DFT results

- In2PBr (space group Pmn21), (100) surface, 6.2 Å film: PBEsol surface energy γ 0.40 J/m2
- ZnF2, (001)-oriented film, ~8 Å thick: HSE06@PBE electron affinity χ 3.56 eV